Simulation summary

formula  symmetry  theory  energy of mixing from RuV2WO10 and TiV2WO10 in the Pmn21 structure [meV/atom]
TiRuV4W2O20  Pm  r²SCAN+rVV10  -6.922